Computed values

Crystal  Symmetry  System  Theory  Remark  Result  expt.
Ru2Nb3O10  No. 136  -  r²SCANh  -  calculated smallest direct gap 0.98 eV; calculated density 6.32 g/cm^3; energy above the convex hull of competing phases 4 meV per atom  -
Mg3In28CrN32  No. 1  (1-10) slab, no spin  DFT-r2SCAN  -  γ_surf 1.27 J m-2  -
CuVMo2N4  No. 187  -  DFT-r2SCAN  -  calculated density 7.46 g/cm^3; energy above the convex hull of competing phases 17 meV per atom; cohesive energy 5.52 eV/atom; density of states at the Fermi level 0.18 per eV per atom  -
Y2Zr3Ta2C6  No. 166  -  DFT-r2SCAN  -  E_f -0.76 eV/atom  -
ZrNiSi  No. 62  (201) slab, no spin  DFT-r2SCAN  -  γ_surf 2.33 J m-2  -
ScMnCo  No. 74  (031) slab  DFT-r2SCAN  -  work function Φ 3.38 eV  -
lead-zinc melilite (Pb2ZnSi2O7)  -  -  DFT-HSE06  -  calculated energy band gap 4.17 eV  -
Zr3Ge2C2  No. 164  -  DFT-r2SCAN  -  cell volume per atom 16.3 Å³/atom  -
Rh20As3P8  No. 123  -  DFT-r2SCAN  -  Wulff-averaged surface energy 0.65 J m-2; relative area of the most exposed facet family in the Wulff construction 75 %; equilibrium morphology flatness 5.64; elongation of the equilibrium crystal habit 1; degree of sphericity of the equilibrium crystal habit 0.58; formation energy E_f of 5 nm NPs -0.619 eV/atom  -
Cu3Al2  No. 63  -  DFT-r2SCAN  -  E_f -0.23 eV/atom  Cu3Al2 (phase not stated): formation enthalpy = -26.2 kcal/mol, or -0.227 eV/atom (298 K)
Mn31ReN32  No. 221  (100) slab  DFT-r2SCAN  -  γ_surf 0.99 J m-2  -
Sr3Ga2O6  No. 139  -  DFT-HSE06  -  calculated energy band gap 2.85 eV  -
MgPt2Ga2  No. 164  (01-11) slab  DFT-r2SCAN  on (01−11), nearest to Pt  dissociative adsorption barrier of gas-phase H2 (r2SCAN) 0.22 eV  -
Cs6Ga17Ge4As13  No. 216  -  r²SCAN+rVV10  -  cell volume per atom 24.3 Å³/atom  -
Mg11PtW12O48  No. 5  -  r²SCANh  -  calculated E_gap with SO coupling 1.62 eV; calculated density 7.25 g/cm^3; energy above the convex hull of competing phases 26 meV per atom  -
Nb15VMn16  No. 225  -  DFT-r2SCAN  -  calculated density 8.58 g/cm^3; energy above the convex hull of competing phases 64 meV per atom; cohesive energy 4.74 eV/atom; density of states at the Fermi level 0.34 per eV per atom  -